Crystal  Space group  Method  Remark  top zone-centre optical mode [1/cm]
L12 ZrRh3  Pm-3m  r²SCAN  without LO-TO splitting  210